Simulation summary

Formula; Case; Method; Density ρ [g cm⁻³]; Cohesive energy (E_coh) [eV per atom]; D(E_F) [per eV per atom]; observed
NaCl-type hafnium monocarbide; spin-restricted; DFT-r2SCAN; 12.66; 8.07; 0.115; "HfC (NaCl type, Fm-3m): density 12.67 g/cm³ (X-ray density); HfC (cubic, Fm-3m): cohesive energy 8.05 eV per atom (atomization energy from thermochemical data at 298 K)"